chalcopyrite ZnSnP2 (I-42d)
functional: r2SCAN meta-GGA
computed widest gap near the Fermi level: 1.268 eV
computed gap between filled and empty levels: 1.268 eV
lab value: band gap = 1.66 eV (298 K, direct)

CrIrNi (P21/m), (010) surface, 10.4 Å film
functional: DFT-LDA
work function: 5.5 eV

chalcopyrite AlCuSe₂
functional: HSE06 hybrid DFT
computed widest gap near the Fermi level: 2.302 eV
computed gap between filled and empty levels: 2.302 eV
lab value: band gap = 2.7 eV

AlB4P3As2 (R3m), Ge substituting for P (site 1 of 3), 1 in 12
functional: r²SCAN+D3(BJ)
substitution energy: 1.5 eV

rhombohedral AgAu₂GaSc₄ (R3̄m), neutral missing Ag atom (VAg), 32-atom cell, chemical potentials of the pure elements
functional: r²SCAN+D3(BJ)-ATM+SOC
defect formation energy: 1.0 eV

tetragonal Al₄Ir₂NiRu (110) (P4mm), 10.5 Å thick
functional: optB86b-vdW
work function: 5.1 eV

triclinic Al₃Cu₃Pt₄ (P1), neutral missing Cu atom (VCu) (next to 2 Al, 4 Cu and 5 Pt), 30-atom cell, chemical potentials of the pure elements
functional: r2SCAN meta-GGA
defect formation energy: 1.2 eV

tetragonal CaNbRh₂ (110) (P4/mmm), 8.9 Å thick
functional: r2SCAN meta-GGA
density of states within about 0.2 eV of the Fermi level: 0.753 states/eV per atom

hexagonal AlAsC₂Mn₄ (P6̄m2), N-for-C substitution (NC), sublattice concentration 1/8
functional: DFT (PBEsol)
density of states within about 0.4 eV of the Fermi level: 0.678 states/eV per atom
spin polarisation near the Fermi level: -14.26 %
net spin moment of the cell: 24.79 μB
largest spin moment on one atom: 1.642 μB

rhombohedral Pd₃Sc₂Sn₂ (R3m), neutral missing Pd atom (VPd) (14-fold site), 28-atom cell, chemical potentials of the pure elements
functional: SOGGA
remark: doubtful: it includes the strain energy of another functional's geometry
defect formation energy: 1.2 eV

monoclinic BrCaI₂Rb (P2₁/m), S-for-Br substitution (SBr), sublattice concentration 1/6
functional: HISS
remark: doubtful: the result may have an error that comes from the set-up or the analysis
largest spin moment on one atom: 0.745 μB

rhombohedral N₂Nb₃ (R3̄c)
functional: DFT (PBEsol)
volume: 12 Å³/atom